DFT results

| Compound | Symmetry | Case | Theory | Change in net magnetic moment per vacancy [μ_B] |
|---|---|---|---|---|
| monoclinic CuAlOS | P21/c | neutral Cu vacancy | r2SCAN meta-GGA | 0.00 |
| monoclinic Cu2CdSnTe2Se2 | C2 | neutral Se vacancy | r²SCAN+rVV10 | 0.00 |
| monoclinic indium zirconium selenide In2ZrSe3 | P21/m | neutral Se vacancy | r²SCAN+rVV10 | 0.00 |
| trigonal thorium hafnium nitride ThHf2N3 | P-3m1 | neutral N vacancy | r2SCAN meta-GGA | 0.00 |
| hexagonal titanium molybdenum nitride TiMoN2 | P-6m2 | neutral N vacancy | r2SCAN meta-GGA | 0.00 |
| rhombohedral La(HCO2)3 (lanthanum formate) | R3m | neutral La vacancy | r2SCAN meta-GGA | 1 |
| Gd2W3O12 | Pbcn | neutral W vacancy | r2SCAN meta-GGA | 0.00 |
| tetragonal hafnium molybdenum nitride HfMoN | P4/nmm | neutral N vacancy | r2SCAN meta-GGA | 0.00 |
| cubic intermetallic BaAuGa | P213 | neutral Ga vacancy | r2SCAN meta-GGA | 0.00 |
| orthorhombic lithium aluminum titanium oxide LiAlTiO4 | Imma | neutral O vacancy | r2SCAN meta-GGA | 0.00 |
| rhombohedral TlGe3SbTe5 | R3m | neutral Te vacancy | r²SCAN+rVV10 | 0.00 |
| monoclinic Ca5Sb2Te2 | C2/m | neutral Ca vacancy | r2SCAN meta-GGA | 1.99 |